Calculations on GaAlN2 (gallium aluminum nitride) (Cm, no. 8) with r2SCAN yield a shortest Al nearest-neighbour distance of 1.882 angstrom and a longest center-to-vertex distance in the Al coordination polyhedron of 1.908 angstrom. With r2SCAN, we obtain for the La-Au-Al-Ga compound La3Au3Al4Ga2 (Cm, no. 8) a shortest Al nearest-neighbour distance of 2.573 angstrom and a longest center-to-vertex distance in the Al coordination polyhedron of 2.864 angstrom. Calculations on Na2Al2As3 (sodium aluminum arsenide) (P21/c, no. 14) with HSE06 yield a shortest Al nearest-neighbour distance of 2.447 angstrom and a longest center-to-vertex distance in the Al coordination polyhedron of 2.573 angstrom.